First-principles data

Formula & Functional & Shortest bond from adsorbate N to surface Ta [Å] & C-N bond length within the adsorbate [Å] & N-N bond length within the adsorbate [Å] \\
\hline
adsorbed (CH3)2NNH2 on ε-TaN(10-11) (N termination) & rev-vdW-DF2 & 2.31 & 1.48 & 1.46 \\